Calculated properties

formula, space group, method, remark, net magnetic moment μ [μB per atom]
CsRb3InHf2ZrSbO12, P1, DFT (r2SCAN), -, 0.00
TcBe3, "P63/mmc, no. 194", DFT (r2SCAN), -, 0.10
Y2(CN2)3, "R-3c, no. 167", hybrid DFT (HSE06), -, 0.00
BaCd3S4, P3121, r²SCAN+rVV10, -, 0.00
Bi2SnS4, "R-3m, no. 166", DFT (r2SCAN), -, 0.00
Sr2MgRuSi2, "P4/nmm, no. 129", DFT (PBEsol), -, 0.00
Mg3Al14O24, P-3m1, DFT (r2SCAN), -, 0.00
Sc2Fe, "P-1, no. 2", DFT (r2SCAN), the magnetic order is undecided, 0.00
Mn16O48AtCl15, "Pm, no. 6", HSE06+D3, -, 0.00
InAlI4, "P21/m, no. 11", r²SCAN+rVV10, -, 0.00
Pb18PdZr5Ti12O54, "Pm, no. 6", DFT (r2SCAN), -, 0.00
Fe4Ni5Al10, "I4/m, no. 87", DFT (PBEsol), -, 0.00